First-principles data

Calculations on the reaction Ru(tmm)(CO)3 → C7H5O3Ru* + H* (by C-H scission; Ru(tmm)(CO)3 = tricarbonyl(trimethylenemethane)ruthenium) at a full inhibitor layer of 1,2,4-triazole (bound by triazole → C2H3N3*; 3.8 per nm²) on bare Ru(0001) (1.57 nm² cell, gas at 10 Pa) with transition-state theory on optB88-vdW//r2SCAN+rVV10 (remark: not checked against measurements; assumes that the H is carried off; with estimated vibrations) yield a log10 of the net rate per site in s⁻¹, ignoring competing reactions (150 °C) of -8.3, a log10 of the net rate per site in s⁻¹, ignoring competing reactions (250 °C) of -6.9 and a log10 of the net rate per site in s⁻¹, ignoring competing reactions (350 °C) of -6.0.